Simulation summary

CCSD(T)//PBE0-D3(BJ) run on gas-phase reaction TiCl3(NMe2) → TiCl3 + NMe2 (remark: not checked against measurements) finished: bond dissociation enthalpy (BDE) at 298 K = 321.5 kJ mol⁻¹
GGA-PBEsol run on Pca2₁ Hf0.5Zr0.5O2 with 6.25% La on cation sites, compensated by vacancies on 1.56% of O sites, (111) epitaxial film, -2% biaxial strain, alloy modeled by one Hf15Zr15La2O63 SQS (remark: not checked against measurements) finished: computed E_gap (counting any defect levels) = 3.7 eV
HSE run on H_i in a-Ga-Zn-O (Ga:Zn = 5:1), sample #6, 174 atoms (remark: a learned potential made the glass; not checked against measurements; the RPA puts such levels lower in energy) finished: (+1/-1) CTL below the CBM (minimum-energy site for each charge, hydridic H only at -1) = -0.47 eV, trap depth below E_C of the (+1/-1) level, with the energetically preferred site taken for each charge = -0.34 eV
PBE0-D3(BJ)//ωB97X-D3(BJ) run on reaction SeI4(g) + e⁻ → SeI3(g) + I⁻(g) (remark: not checked against measurements) finished: E_th (thermochemical, 0 K) = -2.30 eV
B3LYP-D4/C-PCM run on Si–Si bond cleavage in the silicon cluster model Si(OH)3-SiH3 by HF and acetic acid in aqueous solution, associative reaction path, 1 M etchant as a preformed complex, 3 added explicit waters (remark: this method missed its lab check) finished: ΔG at 25 °C from the lower to the upper of the two points defining the ωB97M-V barrier = 86.6 kJ mol⁻¹
transition-state theory with Eckart tunneling on r²SCAN-D4//ωB97X-D3(BJ) run on gas-phase reaction CoCp(CO)2 + C6H5OH → Co(OC6H5)(CO)2 + CpH, second reactant: a molecular model of a phenolic hydroxyl; surface modeled: an oxidised carbon mask, or a resist (remark: not checked against measurements; needs a change of spin, so may be far slower) finished: log10(k_∞/cm³ molecule⁻¹ s⁻¹) at 100 °C on the triplet surface = -31.0, log10(k_∞/cm³ molecule⁻¹ s⁻¹) at 200 °C on the triplet surface = -27.5, log10(k_∞/cm³ molecule⁻¹ s⁻¹) at 300 °C on the triplet surface = -25.3, log10(k_∞/cm³ molecule⁻¹ s⁻¹) at 400 °C on the triplet surface = -23.7
harmonic transition-state theory on optB88-vdW//rev-vdW-DF2 run on Mo(NH2)I4* → Mo(HI)(NH)I3* on the Mo/N-terminated β-Mo2N(001) surface (remark: the same calculation in rev-vdW-DF2 missed its lab check on barriers; only an estimate, as no saddle converged) finished: base-10 logarithm of the forward reaction rate constant in s⁻¹ at 200 °C = -1.6, base-10 logarithm of the forward reaction rate constant in s⁻¹ at 300 °C = 1.3, base-10 logarithm of the forward reaction rate constant in s⁻¹ at 400 °C = 3.3
r²SCAN+rVV10//rev-vdW-DF2 run on Ti(C2H4)(CH3)Cl2 adsorbed on the Al-terminated (110) surface of γ-TiAl (remark: the same calculation in rev-vdW-DF2 missed its lab check; the slab's lower magnetic state isn't used) finished: formation energy (reference phases: Ti(s), CH4(g), HCl(g), H2(g)) = -2.05 eV